1. cobaltite (cobalt arsenide sulfide): DFT (r2SCAN) electron Fröhlich parameter αe 0.313, electron polaron stabilization energy 12 meV, m*_pol (electron) 3.1 m₀, effective LO phonon energy ħω_LO 39 meV
2. Cd(H2PO4)2·2H2O [P2_1/c, no. 14]: r²SCAN+rVV10 and r²SCAN electron Fröhlich parameter αe 2.77, electron polaron stabilization energy 186 meV, m*_pol (electron) 0.92 m₀, effective LO phonon energy ħω_LO 65 meV
3. SnIrV [F-43m, no. 216]: DFT (r2SCAN) electron Fröhlich parameter αe 0.198, electron polaron stabilization energy 6.1 meV, m*_pol (electron) 0.47 m₀, hole–LO-phonon Fröhlich coupling αh 0.283, binding energy E_pol of a hole polaron 8.7 meV, polaron-renormalized hole effective mass 1.1 m₀
4. PdSiTe3 [C2/m]: r²SCAN+rVV10 and r²SCAN electron Fröhlich parameter αe 0.067, electron polaron stabilization energy 1.9 meV, m*_pol (electron) 0.30 m₀, hole–LO-phonon Fröhlich coupling αh 0.133, binding energy E_pol of a hole polaron 3.7 meV, polaron-renormalized hole effective mass 0.99 m₀
5. alpha-lanthanum disulphide [P2_1/c, no. 14]: DFT (r2SCAN) electron Fröhlich parameter αe 1.12, electron polaron stabilization energy 35 meV, m*_pol (electron) 0.54 m₀, hole–LO-phonon Fröhlich coupling αh 1.49, binding energy E_pol of a hole polaron 48 meV, polaron-renormalized hole effective mass 0.87 m₀
6. As2Te2S [R-3m, no. 166]: r²SCAN+rVV10 and r²SCAN electron Fröhlich parameter αe 0.254, electron polaron stabilization energy 5.7 meV, m*_pol (electron) 0.11 m₀, effective LO phonon energy ħω_LO 23 meV
7. Ag2SiTe3 [Cmc2_1, no. 36]: r²SCAN+rVV10 and r²SCAN electron Fröhlich parameter αe 0.145, electron polaron stabilization energy 3.2 meV, m*_pol (electron) 0.13 m₀, hole–LO-phonon Fröhlich coupling αh 0.278, binding energy E_pol of a hole polaron 6.2 meV, polaron-renormalized hole effective mass 0.53 m₀
8. BaSc2Te4 [Pnma]: r²SCAN+rVV10 and r²SCAN electron Fröhlich parameter αe 0.891, electron polaron stabilization energy 23 meV, m*_pol (electron) 0.61 m₀, hole–LO-phonon Fröhlich coupling αh 0.853, binding energy E_pol of a hole polaron 23 meV, polaron-renormalized hole effective mass 0.53 m₀
9. tetragonal samarium orthovanadate [I4_1/amd, no. 141]: DFT (r2SCAN) electron Fröhlich parameter αe 2.67, electron polaron stabilization energy 169 meV, m*_pol (electron) 2.0 m₀, hole–LO-phonon Fröhlich coupling αh 5.92, effective LO phonon energy ħω_LO 61 meV
10. BaB2Se4 [Cc, no. 9]: r²SCAN+rVV10 and r²SCAN electron Fröhlich parameter αe 2.85, electron polaron stabilization energy 48 meV, m*_pol (electron) 2.3 m₀, hole–LO-phonon Fröhlich coupling αh 3.00, binding energy E_pol of a hole polaron 51 meV, polaron-renormalized hole effective mass 2.5 m₀
11. α-iron tetraphosphide: DFT (r2SCAN) electron Fröhlich parameter αe 0.167, electron polaron stabilization energy 7.8 meV, m*_pol (electron) 0.64 m₀, hole–LO-phonon Fröhlich coupling αh 0.225, binding energy E_pol of a hole polaron 10 meV, polaron-renormalized hole effective mass 1.1 m₀
12. mercury(II) chromate [Cmcm, no. 63]: DFT (r2SCAN) electron Fröhlich parameter αe 3.41, electron polaron stabilization energy 145 meV, hole–LO-phonon Fröhlich coupling αh 2.94, binding energy E_pol of a hole polaron 120 meV, polaron-renormalized hole effective mass 2.8 m₀, effective LO phonon energy ħω_LO 39 meV
13. NaCl-type barium monoselenide: r²SCAN+rVV10 and r²SCAN electron Fröhlich parameter αe 2.09, electron polaron stabilization energy 47 meV, m*_pol (electron) 0.65 m₀, hole–LO-phonon Fröhlich coupling αh 2.78, binding energy E_pol of a hole polaron 63 meV, polaron-renormalized hole effective mass 1.5 m₀
14. PbAlO4B [Pnma, no. 62]: DFT (r2SCAN) electron Fröhlich parameter αe 2.55, electron polaron stabilization energy 156 meV, m*_pol (electron) 1.4 m₀, hole–LO-phonon Fröhlich coupling αh 3.14, binding energy E_pol of a hole polaron 195 meV, polaron-renormalized hole effective mass 2.5 m₀
15. SnAg3P7 [P2_1/m, no. 11]: DFT (r2SCAN) electron Fröhlich parameter αe 0.087, electron polaron stabilization energy 1.7 meV, m*_pol (electron) 0.38 m₀, hole–LO-phonon Fröhlich coupling αh 0.111, binding energy E_pol of a hole polaron 2.1 meV, polaron-renormalized hole effective mass 0.59 m₀
16. antifluorite dipotassium selenide: r²SCAN+rVV10 and r²SCAN electron Fröhlich parameter αe 2.06, electron polaron stabilization energy 46 meV, m*_pol (electron) 0.49 m₀, hole–LO-phonon Fröhlich coupling αh 10.9, effective LO phonon energy ħω_LO 21 meV
17. orthorhombic perovskite neodymium gallium oxide: DFT (r2SCAN) electron Fröhlich parameter αe 1.71, electron polaron stabilization energy 122 meV, m*_pol (electron) 0.66 m₀, hole–LO-phonon Fröhlich coupling αh 4.57, binding energy E_pol of a hole polaron 343 meV, effective LO phonon energy ħω_LO 70 meV
18. Ga2CuAgSe4 [I-4, no. 82]: DFT (r2SCAN) electron Fröhlich parameter αe 0.161, electron polaron stabilization energy 4.6 meV, m*_pol (electron) 0.085 m₀, hole–LO-phonon Fröhlich coupling αh 0.379, binding energy E_pol of a hole polaron 11 meV, effective LO phonon energy ħω_LO 28 meV
19. ZnGa2TeO6 [C2/c]: DFT (r2SCAN) electron Fröhlich parameter αe 2.48, electron polaron stabilization energy 160 meV, hole–LO-phonon Fröhlich coupling αh 4.83, binding energy E_pol of a hole polaron 323 meV, effective LO phonon energy ħω_LO 62 meV
20. ScCuSrTeSe2 [Cmcm, no. 63]: r²SCAN+rVV10 and r²SCAN electron Fröhlich parameter αe 1.66, electron polaron stabilization energy 41 meV, m*_pol (electron) 1.2 m₀, hole–LO-phonon Fröhlich coupling αh 1.21, binding energy E_pol of a hole polaron 30 meV, polaron-renormalized hole effective mass 0.52 m₀
21. RuBiS [P2_1/c, no. 14]: DFT (r2SCAN) electron Fröhlich parameter αe 0.212, electron polaron stabilization energy 5.9 meV, m*_pol (electron) 0.58 m₀, hole–LO-phonon Fröhlich coupling αh 0.224, binding energy E_pol of a hole polaron 6.3 meV, polaron-renormalized hole effective mass 0.70 m₀
22. MoWSe4 [P-3m1, no. 164]: r²SCAN+rVV10 and r²SCAN electron Fröhlich parameter αe 0.022, electron polaron stabilization energy 0.76 meV, m*_pol (electron) 0.64 m₀, effective LO phonon energy ħω_LO 35 meV
23. zirconium oxide sulfide [P2_13, no. 198]: DFT (r2SCAN) electron Fröhlich parameter αe 1.40, electron polaron stabilization energy 85 meV, m*_pol (electron) 1.5 m₀, hole–LO-phonon Fröhlich coupling αh 1.25, binding energy E_pol of a hole polaron 76 meV, polaron-renormalized hole effective mass 1.5 m₀
24. hafnium(IV) sulfide [Fd-3m, no. 227]: DFT (r2SCAN) electron Fröhlich parameter αe 1.27, electron polaron stabilization energy 43 meV, m*_pol (electron) 0.44 m₀, hole–LO-phonon Fröhlich coupling αh 1.93, binding energy E_pol of a hole polaron 67 meV, polaron-renormalized hole effective mass 1.3 m₀